First-principles data

r2SCAN gives S on O's site next to Zr on Si's site in α-quartz SiO2 in P3221 (net spin 1 μB at charge +1 and 0 μB at charge 0) (remark: it has rearranged away from the named sites; such energies were too low in their lab check) a vertical emission energy if radiative (electron capture at charge +1) of 3.76 eV, a vertical photoionization energy (electron release from charge 0) of 6.53 eV, a vertical emission energy if radiative (hole capture at charge 0) of 0.07 eV and a vertical photoionization energy (hole release from charge +1) of 2.84 eV.

r2SCAN predicts that the vacancy–N complex (V<sub>O</sub>–N<sub>O</sub>) in monoclinic hafnium oxide in P2<sub>1</sub>/c, monoclinic (O sites: CN = 3 to Hf, d<sub>avg</sub> = 2.08 Å, and CN = 3 to Hf, d<sub>avg</sub> = 2.08 Å, M = 0 μB (q = +3), 1 μB (q = +2), metastable at q = +2) (remark: one charge is never the lowest (negative U); the host also self-traps holes; such energies were too low in their lab check) has a vertical emission energy if radiative (hole capture at charge +2) of 1.78 eV and a vertical photoionization energy (hole release from charge +3) of 4.05 eV.